## SrPd2AsP3 (Imm2)
PBEsol results
remark: doubtful: the cell and its end members may not have kept one structure
energy of mixing ΔE_mix (reference states: SrPd2P4 and SrPd2As4, both in space group I4/mmm): 17.51 meV per atom